Computed values

[r²SCAN] FeZr6Sb2 (P-62m, hexagonal): density = 7.26 g/cm³, energy above competing phases = -4 meV/atom, cohesive energy = 5.42 eV/atom, states at Fermi level = 0.64 per eV per atom
[r²SCAN] MoBeN2 (Pnnm, orthorhombic): density = 6.25 g/cm³, energy above competing phases = 11 meV/atom, cohesive energy = 5.65 eV/atom
[r²SCAN] MoMn2O4 (Fd-3m, cubic): calculated least direct gap = 0.86 eV
[r2SCAN+U+rVV10] Mn4AsCl5 (Pmm2): largest atomic moment = 4.44 μB, magnetisation = 0.00 T, lead of parallel spins over the best other order = -79 meV per magnetic atom